InAl3As4 (space group P-43m), interstitial Na, an ordered alloy / r2SCAN with HSE06 band edges + a hydrogenic model with r2SCAN's band mass (remark: a lower state may be missing) / transition level ε(0/+) measured from the VBM 2.10 eV / transition level ε(0/+) measured down from the CBM 0.05 eV
3C-SiC (space group F4̄3m), N(C)-v(Si) pair, energetically preferred configuration in each charge state / DD-r2SCAN (remark: the spin is unsure; not checked against measurements) / transition level ε(0/+) measured from the VBM 0.11 eV / ∂(ε(+1/0) − E_VBM)/∂P 1 meV/GPa / pressure coefficient of the energy separation from the (+1/0) level up to the CBM -2 meV/GPa